Computed values

*SiCl3CH3 → *SiCl2CH3 + *Cl over Ru(0001) / RPBE//rev-vdW-DF2 / apparent activation barrier, referenced to the gas-phase reactant: 1.06 eV
the reaction Al(C2H5)3* → Al(C2H5)2* + C2H5* on Al/Ni-terminated NiAl(110) precovered with 5.3 C2H5 per nm², 0.94 nm² cell / rev-vdW-DF2 (remark: this method missed its lab check on clean surfaces' barriers; counts from the reactant's rearranged layer; the top may be too high, as its layer is in a higher form than the reactant's) / apparent activation barrier, referenced to the gas-phase reactant: 1.14 eV
O-precovered Rh(211) (16.9 × 10¹⁴ O cm⁻²): O2* → 2 O*, 1.07 nm² cell / r2SCAN+rVV10//rev-vdW-DF2 (remark: the same calculation in rev-vdW-DF2 missed its lab check on clean surfaces' barriers; the layer has a lower arrangement that the search missed; the surface itself rearranges; the energy of spin polarization is rev-vdW-DF2's; may include a further rebuilding of the surface; the layer is metastable; any barrier to entering the layer is left out; the slab's lower magnetic state isn't used) / apparent activation barrier, referenced to the gas-phase reactant: -1.64 eV
the reaction Ir(EtCp)(cod)* → Ir(cod)* + (EtCp)* on Ir(111) precovered with 3.7 NH per nm², 1.61 nm² cell, cod: 1,5-cyclooctadiene / rev-vdW-DF2 (remark: this method missed its lab check on clean surfaces' barriers; the search may have missed a lower arrangement of the layer; any barrier to entering the layer is left out; the saddle is mainly another motion than the bond's breaking) / apparent activation barrier, referenced to the gas-phase reactant: 0.29 eV